First-principles data

r2SCAN+rVV10 run on F-43m BeTe(110) on R-3c Cr2O3(01-12) finished: work of separation = 0.500 J/m², shortest distance across = 1.48 Å, interface dipole = 1.08 eV